DFT results

## NaSrVF₆ in No. 149
r²SCAN+U results
ΔEf: -3.5 eV atom⁻¹

## LiMg2InTe4 in I-42m
r²SCAN+rVV10 results
ΔEf: -0.9 eV atom⁻¹

## LaYTeO₆ in No. 163
r2SCAN results
ΔEf: -2.7 eV atom⁻¹

## K₂NaInI₆ in No. 146
r²SCAN+rVV10 results
ΔEf: -1.2 eV atom⁻¹